DFT results

Mn3Si [#225] was studied in r2SCAN meta-GGA, where its DOS within ~0.4 eV of E_F equals 0.641 states/eV per atom, its spin polarization around the Fermi energy equals -37.38 % and its maximum local spin moment equals 1.700 μB. In experiments on it, the ordered moment is 0.19 μB (D0_3, for Mn, 4.2 K, B/D sites). Te substituting for Sb in GaAl3Sb4 [I-42m] (1 in 20) was studied in HSE06 hybrid DFT, where its computed width of the largest electronic gap close to E_F equals 1.286 eV and its computed energy gap between occupied and unoccupied states equals 0.000 eV.